## an intermediate of the gas-phase protolysis Ti(N(CH3)2)3Cp + HCl → Ti(N(CH3)2)2CpCl + HN(CH3)2, singlet, whose only reacting bonds are the old Ti-N and the new H-N, off the path
ωB97X-D3(BJ) results
entropy difference ΔS vs. free reactants (298 K, 1 bar): -159.1 J/(mol K)
Hirshfeld partial charge summed over the first reactant's atoms: 0.48 e

## initial complex formed between CuI and SiH2Cl2 in the gas phase before the oxidative-addition step that yields Cu(SiH2Cl)ClI, 2S+1 = 1
ωB97X-D3(BJ) results
entropy difference ΔS vs. free reactants (298 K, 1 bar): -135.7 J/(mol K)
Hirshfeld partial charge summed over the first reactant's atoms: -0.15 e

## the reactant complex of the gas-phase reaction MoO2Br2 + Si(OH)(NH2)3 → MoO2(OSi(NH2)3)Br + HBr, singlet; second reactant: a molecular model of a silanol on nitride; surface modeled: silicon nitride
ωB97X-D3(BJ) results
entropy difference ΔS vs. free reactants (298 K, 1 bar): -195.8 J/(mol K)
bond length d_Mo–N of the additional bond between the two reacting species: 2.35 angstrom
Mayer bond order for the additional inter-reactant Mo-N bond: 0.38
Hirshfeld partial charge summed over the first reactant's atoms: -0.28 e

## product-side complex in the gas-phase protolytic ligand exchange Co(CH2CHCH2)(CO)3 + CH3OH → Co(CH3O)(CO)3 + CH3CHCH2, 2S+1 = 1
ωB97X-D3(BJ) results
entropy difference ΔS vs. free reactants (298 K, 1 bar): -154.8 J/(mol K)
Hirshfeld partial charge summed over the first reactant's atoms: 0.23 e

## the reactant complex of the gas-phase ligand exchange CuCl + SiH2I2 → CuI + SiH2ClI, singlet
ωB97X-D3(BJ) results
entropy difference ΔS vs. free reactants (298 K, 1 bar): -138.4 J/(mol K)
Hirshfeld partial charge summed over the first reactant's atoms: -0.18 e

## post-reaction complex of the silylation WBr5 + SiH4 → W(SiH3)Br4 + HBr in the gas phase, multiplicity = 2
ωB97X-D3(BJ) results
entropy difference ΔS vs. free reactants (298 K, 1 bar): -129.2 J/(mol K)
bond length d_W–H of the additional bond between the two reacting species: 1.93 angstrom
Mayer bond order for the additional inter-reactant W-H bond: 0.38
bond length d_Br–Si of the additional bond between the two reacting species: 2.84 angstrom
Mayer bond order for the additional inter-reactant Br-Si bond: 0.27
Hirshfeld partial charge summed over the first reactant's atoms: -0.13 e

## the reactant complex of the gas-phase ligand exchange IrCl(CO)3 + Al(CH3)3 → Ir(CH3)(CO)3 + Al(CH3)2Cl, singlet
ωB97X-D3(BJ) results
entropy difference ΔS vs. free reactants (298 K, 1 bar): -178.6 J/(mol K)
Hirshfeld partial charge summed over the first reactant's atoms: 0.32 e

## product-side complex in the gas-phase protolytic ligand exchange RhF6 + N2H4 → Rh(NH2NH)F5 + HF, quartet spin state
ωB97X-D3(BJ) results
entropy difference ΔS vs. free reactants (298 K, 1 bar): -119.8 J/(mol K)
Hirshfeld partial charge summed over the first reactant's atoms: -0.48 e
N_α − N_β on the first reactant fragment: 2.05

## initial complex formed between CuCl and HI in the gas phase before the oxidative-addition step that yields CuHClI, 2S+1 = 1
ωB97X-D3(BJ) results
entropy difference ΔS vs. free reactants (298 K, 1 bar): -114.9 J/(mol K)
Hirshfeld partial charge summed over the first reactant's atoms: -0.24 e

## product complex (PC) of WCl5(g) + SiH(NH2)3(g) → WHCl4(g) + SiCl(NH2)3(g), doublet; second reactant: a molecular model of a hydride on nitride; surface modeled: silicon nitride
ωB97X-D3(BJ) results
entropy difference ΔS vs. free reactants (298 K, 1 bar): -175.7 J/(mol K)
bond length d_W–N of the additional bond between the two reacting species: 2.29 angstrom
Mayer bond order for the additional inter-reactant W-N bond: 0.47
Hirshfeld partial charge summed over the first reactant's atoms: -0.28 e
N_α − N_β on the first reactant fragment: 0.99

## reactant complex of the gas-phase reaction HN(CH3)2 + Si(NH2)(OSiH3)3 → NH3 + Si(OSiH3)3(N(CH3)2), singlet; second reactant: a molecular model of an amino group on oxide; surface modeled: silicon oxynitride
ωB97X-D3(BJ) results
entropy difference ΔS vs. free reactants (298 K, 1 bar): -181.9 J/(mol K)
Hirshfeld partial charge summed over the first reactant's atoms: 0.08 e

## the product complex of the gas-phase ligand exchange RuF5 + AlH3 → RuHF4 + AlH2F, quartet
ωB97X-D3(BJ) (ωB97X-V for some structures) results
remark: a structure keeps a stray imaginary mode
entropy difference ΔS vs. free reactants (298 K, 1 bar): -131.6 J/(mol K)